First-principles data

formula & space group & theory & result \\
\hline
LuPdZn & P-62m & r2SCAN meta-GGA & mean Bader charge (Lu) 1.64 e; mean Bader charge (Pd) -1.46 e; mean Bader charge (Zn) -0.18 e \\
SrPtZn & Pnma & r2SCAN meta-GGA & mean Bader charge (Sr) 1.35 e; mean Bader charge (Pt) -1.48 e; mean Bader charge (Zn) 0.12 e \\
Cs2HAsO4·2H2O & P21/c & r2SCAN meta-GGA & mean Bader charge (Cs) 0.91 e; mean Bader charge (H) 0.62 e; mean Bader charge (As) 2.78 e; mean Bader charge (O) -1.28 e \\
Rh4CuAl3 & R-3m & r2SCAN meta-GGA & mean Bader charge (Rh) -1.60 e; mean Bader charge (Cu) 0.17 e; mean Bader charge (Al) 2.07 e \\
Sc2Ir3Al & P63/mmc & r2SCAN meta-GGA & mean Bader charge (Sc) 1.62 e; mean Bader charge (Ir) -1.76 e; mean Bader charge (Al) 2.04 e \\
La8PtGe5 & I-4 & r2SCAN meta-GGA & mean Bader charge (La) 1.40 e; mean Bader charge (Pt) -1.88 e; mean Bader charge (Ge) -1.86 e \\
Pr3Si2S8Cl & C2/c & r2SCAN meta-GGA & mean Bader charge (Pr) 2.04 e; mean Bader charge (Si) 2.74 e; mean Bader charge (S) -1.35 e; mean Bader charge (Cl) -0.76 e \\
Cs2LaPuO6 & Fm-3m & r2SCAN+U & mean Bader charge (Cs) 0.84 e; mean Bader charge (La) 2.19 e; mean Bader charge (Pu) 2.75 e; mean Bader charge (O) -1.10 e \\
BaHfGeO5 & C2/c & r2SCAN meta-GGA & mean Bader charge (Ba) 1.62 e; mean Bader charge (Hf) 2.74 e; mean Bader charge (Ge) 2.45 e; mean Bader charge (O) -1.36 e \\
CaY2Sn9 & P4/mmm & r2SCAN meta-GGA & mean Bader charge (Ca) 1.33 e; mean Bader charge (Y) 1.57 e; mean Bader charge (Sn) -0.50 e \\
NaMo2O2Cl6 & C2/m & r2SCAN+U+rVV10 & mean Bader charge (Na) 0.90 e; mean Bader charge (Mo) 2.27 e; mean Bader charge (O) -1.01 e; mean Bader charge (Cl) -0.57 e \\
Be3(PO4)2 & C2/c & r2SCAN meta-GGA & mean Bader charge (Be) 1.77 e; mean Bader charge (P) 3.91 e; mean Bader charge (O) -1.64 e \\
Ti3GeC & Pnma & r2SCAN meta-GGA & mean Bader charge (Ti) 1.31 e; mean Bader charge (Ge) -1.82 e; mean Bader charge (C) -2.10 e \\
Ca2ScRuO6 & P21/c & r2SCAN meta-GGA & mean Bader charge (Ca) 1.60 e; mean Bader charge (Sc) 2.08 e; mean Bader charge (Ru) 2.14 e; mean Bader charge (O) -1.24 e \\
Pd3PtAu6 & P21/m & r2SCAN meta-GGA & mean Bader charge (Pd) 0.08 e; mean Bader charge (Pt) -0.08 e; mean Bader charge (Au) -0.03 e \\
La3Pt4Ga2 & C2/m & r2SCAN meta-GGA & mean Bader charge (La) 1.59 e; mean Bader charge (Pt) -1.34 e; mean Bader charge (Ga) 0.30 e \\
Ti2CrB6 & P6/mmm & r2SCAN meta-GGA & mean Bader charge (Ti) 1.53 e; mean Bader charge (Cr) 1.10 e; mean Bader charge (B) -0.69 e \\
YSc3Ir2 & Pmc21 & r2SCAN meta-GGA & mean Bader charge (Y) 1.57 e; mean Bader charge (Sc) 1.46 e; mean Bader charge (Ir) -2.98 e \\
Y3Zn2Al & P-3m1 & r2SCAN meta-GGA & mean Bader charge (Y) 1.44 e; mean Bader charge (Zn) -1.35 e; mean Bader charge (Al) -1.63 e \\
CsSrTiF6 & Imma & r2SCAN+U & mean Bader charge (Cs) 0.94 e; mean Bader charge (Sr) 1.73 e; mean Bader charge (Ti) 2.19 e; mean Bader charge (F) -0.81 e \\
La2Au3ZnSi4 & P-4m2 & r2SCAN meta-GGA & mean Bader charge (La) 1.60 e; mean Bader charge (Au) -1.33 e; mean Bader charge (Zn) 0.08 e; mean Bader charge (Si) 0.17 e \\
rock-salt ScAs & - & r2SCAN meta-GGA & mean Bader charge (Sc) 1.68 e; mean Bader charge (As) -1.68 e \\
Ta3NbPt & P21/m & r2SCAN meta-GGA & mean Bader charge (Ta) 0.41 e; mean Bader charge (Nb) 0.24 e; mean Bader charge (Pt) -1.48 e \\
C10H6Br2Cl2CuF2N2 & P21/c & r2SCAN+rVV10 & mean Bader charge (F) -0.69 e \\
MgCdO2 & I-42d & r2SCAN meta-GGA & mean Bader charge (Mg) 1.73 e; mean Bader charge (Cd) 1.17 e; mean Bader charge (O) -1.45 e \\
La4SiBiSe2 & P2/m & r2SCAN+rVV10 & mean Bader charge (La) 1.58 e; mean Bader charge (Si) -1.91 e; mean Bader charge (Bi) -1.56 e; mean Bader charge (Se) -1.42 e \\
Cs4CdNi3F12 & R-3m & r2SCAN+U & mean Bader charge (Cs) 0.92 e; mean Bader charge (Cd) 1.51 e; mean Bader charge (Ni) 1.46 e; mean Bader charge (F) -0.80 e \\
BaAcBS4 & P21/m & r2SCAN meta-GGA & mean Bader charge (Ba) 1.53 e; mean Bader charge (Ac) 2.08 e; mean Bader charge (B) 1.55 e; mean Bader charge (S) -1.29 e \\
Mg14ZrCu & P-6m2 & r2SCAN meta-GGA & mean Bader charge (Mg) 0.60 e; mean Bader charge (Zr) -5.91 e; mean Bader charge (Cu) -2.34 e \\
LaY3V4O16 & C222 & r2SCAN meta-GGA & mean Bader charge (La) 2.24 e; mean Bader charge (Y) 2.32 e; mean Bader charge (V) 2.27 e; mean Bader charge (O) -1.14 e \\
Rh2HfIn & P4/mmm & r2SCAN meta-GGA & mean Bader charge (Rh) -1.11 e; mean Bader charge (Hf) 1.73 e; mean Bader charge (In) 0.49 e \\
Sc3ZnIn2 & P4/mmm & r2SCAN meta-GGA & mean Bader charge (Sc) 1.34 e; mean Bader charge (Zn) -1.40 e; mean Bader charge (In) -1.31 e \\